Simulation summary

According to rev-vdW-DF2, Al(C2H5)3 adsorbed on Al/Ir-terminated IrAl(110) precovered with 3.9 C2H5 per nm² (1.02 nm² cell) (remark: an adsorbed state may be short-lived; it may split as it lands) has a smallest bond length between Al of the adsorbate and Ir of the surface of 2.70 Å, a d_max(Al-C) within the adsorbate of 2.05 Å, a r_max(C–C), adsorbate-internal bonds of 1.54 Å and a d(C–H) in the adsorbate of 1.16 Å.